Calculated properties

At the GGA-PBEsol level, YScN₂ (space group Pmmn, no. 59) (+0.75% biaxial strain in the (001) plane) shows an energy difference ΔE with respect to the unstrained lattice of 1.695 meV per atom and an average in-plane normal stress (+ tensile, − compressive) of 3.068 GPa. At the r²SCAN level, Hf₂CB (space group I4₁/amd, no. 141) shows an ab-plane electron-phonon resistivity at 300 K of 7.500 uOhm cm, a phonon-limited electrical resistivity ρc at 300 K of 13.83 uOhm cm, an electron-phonon mass enhancement parameter λ of 0.304 and an electron mean free path (EMFP) at 300 K of 13.62 nm.